DFT results

## Zr₄N₃ (space group I4/mmm)
PET-OMat-S (machine-learned potential) results
formation energy: -1.60 eV per atom

## Mg3Cd3S4Te2 (space group Pm)
DFT-HSE06 results
lattice constant a: 7.325 Å
lattice constant b: 4.259 Å
lattice constant c: 10.43 Å

## MgHf₂Ir₃ (space group P4/mmm), (110) surface, 6.7 Å film
MACE-MPA-0 (machine-learned potential) results
surface energy: 1.54 J/m²

## MnRh4NiGa2 (space group P4/mmm), Fe substituting for Ni, 1 in 4
DFT-r2SCAN results
substitution energy: -0.77 eV

## Y3Sc3RhPbSi (space group P-6)
PET-OMAD-S (machine-learned potential) results
shear modulus (Hill average): 36.67 GPa
Young's modulus (Hill average): 93.46 GPa
highest zone-centre vibration of the computed cell: 238.4 cm⁻¹
energy of mixing from Y3Sc3RhSi2 and Y3Sc3RhPb2 in the P-62m structure: 3.816 meV/atom
Poisson's ratio (Hill average): 0.275
longitudinal speed of sound in a polycrystal: 4.473 km/s

## HgInPSe (space group R3m), (112̄0) surface, 8.4 Å film
DFT-HSE06 results
calculated band gap: 1.69 eV

## Mg₃CdSe₄ (space group P4̄3m), Cd_Mg×, 32-atom cell, from the pure elements
DFT (LDA) results
remark: doubtful: it includes the strain energy of another functional's geometry
formation energy: 1.55 eV

## In₁₅Ga₉Te₁₂As₂Se₁₀ (space group Cm), far pair
r2SCAN+D3(BJ) results
shortest distance between the two As atoms: 8.553 Å